r²SCAN gives a (0 1 3)-oriented surface of YPd2Cu2Ag [Imm2] a specific surface energy of 1.55 J/m^2.
HSE06 predicts that CaNdMnTiO6 [Pc] (remark: 4f levels left out) has a calculated smallest direct gap of 2.40 eV.
r²SCAN predicts that tin dissolved at low concentration in Co7SnSi16 [Fm-3m] has a dissolution energy of the dopant of 1.59 eV, a dopant ΔH_sol at saturation of 1.59 eV, a volume change per dopant atom of 10.3 Å3 and a solute-vacancy binding energy of 0.71 eV.
r²SCAN predicts that LiHgAsO4 [Cmcm] (remark: the crystal is unstable) has a reaction energy for O2 evolution of 0.04 eV per molecule.
r²SCAN predicts that Sc16Ge15NbO56 [R-3m] (remark: the magnetic order is undecided) has a maximum local moment m_max of 0.42 μ_B and a μ_0M_s of 0.01 T.
r²SCAN gives a (2 1 1)-oriented surface of TiVTc2 [Fm-3m] a specific surface energy of 3.09 J/m^2.
r²SCAN gives the (10-14) surface of CaNbN2 [R-3m] a r2SCAN E_ads(NH3, molecular) of -0.61 eV.
r²SCAN+rVV10 predicts that Ta3AsTe3 [P63/m] has a B_0 of 87 GPa.
r²SCAN gives a (0 0 1)-oriented surface of scandium dioxide [C2/m] a specific surface energy of 1.19 J/m^2.
r²SCAN predicts that a (01-13)-oriented surface of Fe3Co4Ge2 [P-3m1] has a r²SCAN adsorption energy of H of -0.73 eV, a r²SCAN adsorption energy of N of -0.77 eV and a r²SCAN adsorption energy difference ΔE_H* − ΔE_N* of 0.04 eV.
r²SCAN+rVV10 predicts that a (1 1 0)-oriented surface of wurtz-stannite AgCd2GaS4 has a specific surface energy of 0.47 J/m^2.
r²SCAN gives a (0001)-oriented surface of Hf2Ti3Ge3 [P63/mcm] an electron work function of 3.44 eV.
r²SCAN+rVV10 predicts that a H interstitial defect in HgCdTe2 [R3m] has an interstitial hydrogen binding energy of -1.60 eV, a lattice volume expansion due to a single hydrogen interstitial of 9.9 Å3 and a change in total magnetic moment of the cell on adding one H atom of 0.00 μ_B.
r²SCAN predicts that Ti8CN2 [C2/m] has a density of 4.68 g/cm^3, a decomposition energy (negative if stable) of 86 meV per atom, an E_coh per atom of 5.89 eV/atom and a DOS at E_F of 0.40 per eV per atom.
r²SCAN predicts that Cu6Au [R-3m] has an atomic volume of 12.4 Å³/atom.
r²SCAN gives Y4BSe3 [Cmmm] an E_form of -1.70 eV/atom.